Q: What does PBE plus HSE06's difference at one k-point, with HSE06 band edges give for Te in 4 µm of silicon, doped to 1e16 cm⁻³?
A: The VBM-referenced energy of the first level is 0.643 eV and the depth of the last defect level below the CBM is 0.210 eV.

Task: estimate the VASP (PBE, one k-point) result for the S–Ga complex in the 8 µm Si layer doped at 3×10¹⁴ cm⁻³.
Answer: VBM-referenced energy of the first level 0.685 eV, depth of the last defect level below the CBM 0.469 eV and log₁₀ of the current density under dark conditions -16.3 A/cm²

Q: What does PBE plus HSE06's difference at one k-point, with HSE06 band edges give for the Te–Ga complex in the 8 µm Si layer doped at 3×10¹⁴ cm⁻³?
A: The VBM-referenced energy of the first level is 1.00 eV and the depth of the last defect level below the CBM is 0.154 eV.

Q: What does VASP (PBE, full mesh) give for the Te–Al complex in the 4 µm Si layer doped at 6×10¹⁴ cm⁻³?
A: The VBM-referenced energy of the first level is 0.866 eV, the depth of the last defect level below the CBM is 0.288 eV and the log₁₀ of the current density under dark conditions is -19.8 A/cm².